Ba2ZnO2F2 (I4/mmm) | r2SCAN shifted to the HSE06 gap | onset of direct absorption at 1 per μm: 4.95 eV | calculated onset above band gap: 1.97 eV | onset of direct absorption at 10 per μm: 6.36 eV | direct absorption at 589 nm: 0.00 per μm | efficiency of an ideal solar cell 0.5 μm thick by direct absorption: 0.0 %
BaGeO3 (No. 19) | r2SCAN shifted to the HSE06 gap | onset of direct absorption at 1 per μm: 5.62 eV | calculated onset above band gap: 0.13 eV | onset of direct absorption at 10 per μm: 6.40 eV | direct absorption at 589 nm: 0.00 per μm | efficiency of an ideal solar cell 0.5 μm thick by direct absorption: 0.0 %
TlInAl2Br8 (No. 148) | r2SCAN+rVV10 shifted to the HSE06 gap | onset of direct absorption at 1 per μm: 4.45 eV | calculated onset above band gap: 0.10 eV | onset of direct absorption at 10 per μm: 4.63 eV | direct absorption at 589 nm: 0.00 per μm | efficiency of an ideal solar cell 0.5 μm thick by direct absorption: 0.0 %
K3Be2PaO6 (No. 164) | r2SCAN shifted to the HSE06 gap | onset of direct absorption at 1 per μm: 5.19 eV | calculated onset above band gap: 0.71 eV | onset of direct absorption at 10 per μm: 5.37 eV | direct absorption at 589 nm: 0.00 per μm | efficiency of an ideal solar cell 0.5 μm thick by direct absorption: 0.0 %
RbMgCl3·6H2O (No. 15) | r2SCAN shifted to the HSE06 gap | onset of direct absorption at 1 per μm: 6.78 eV | calculated onset above band gap: 0.09 eV | onset of direct absorption at 10 per μm: 7.42 eV | direct absorption at 589 nm: 0.00 per μm | efficiency of an ideal solar cell 0.5 μm thick by direct absorption: 0.0 %
LaI2F (No. 194) | r2SCAN shifted to the HSE06 gap + spin-orbit coupling | onset of direct absorption at 1 per μm: 3.43 eV | calculated onset above band gap: 0.06 eV | onset of direct absorption at 10 per μm: 4.07 eV | direct absorption at 589 nm: 0.00 per μm | efficiency of an ideal solar cell 0.5 μm thick by direct absorption: 1.6 %
NaVIO6 (No. 149) | r2SCAN shifted to the HSE06 gap | onset of direct absorption at 1 per μm: 2.89 eV | calculated onset above band gap: 0.08 eV | onset of direct absorption at 10 per μm: 3.08 eV | direct absorption at 589 nm: 0.00 per μm | efficiency of an ideal solar cell 0.5 μm thick by direct absorption: 5.7 %
LiTiMoO4 (No. 63) | r2SCAN+U shifted to the HSE06 gap | onset of direct absorption at 1 per μm: 3.09 eV | calculated onset above band gap: 0.15 eV | onset of direct absorption at 10 per μm: 3.22 eV | direct absorption at 589 nm: 0.00 per μm | efficiency of an ideal solar cell 0.5 μm thick by direct absorption: 3.6 %
Ba4OCl6 (No. 186) | r2SCAN+rVV10 shifted to the HSE06 gap | onset of direct absorption at 1 per μm: 6.19 eV | calculated onset above band gap: 0.23 eV | onset of direct absorption at 10 per μm: 6.59 eV | direct absorption at 589 nm: 0.00 per μm | efficiency of an ideal solar cell 0.5 μm thick by direct absorption: 0.0 %
Cs2Ni3F8 (No. 12) | r2SCAN+U shifted to the HSE06 gap | onset of direct absorption at 1 per μm: 6.47 eV | calculated onset above band gap: 0.49 eV | onset of direct absorption at 10 per μm: 7.95 eV | direct absorption at 589 nm: 0.00 per μm | efficiency of an ideal solar cell 0.5 μm thick by direct absorption: 0.0 %
Ba3TbInS6 (R-3c) | r2SCAN+rVV10 shifted to the HSE06 gap (remark: 4f levels left out) | onset of direct absorption at 1 per μm: 3.66 eV | calculated onset above band gap: 0.20 eV | onset of direct absorption at 10 per μm: 3.79 eV | direct absorption at 589 nm: 0.00 per μm | efficiency of an ideal solar cell 0.5 μm thick by direct absorption: 0.7 %
Cu2VO3(AsO4) (No. 8) | r2SCAN shifted to the HSE06 gap | onset of direct absorption at 1 per μm: 3.63 eV | calculated onset above band gap: 0.00 eV | onset of direct absorption at 10 per μm: 3.95 eV | direct absorption at 589 nm: 0.00 per μm | efficiency of an ideal solar cell 0.5 μm thick by direct absorption: 0.8 %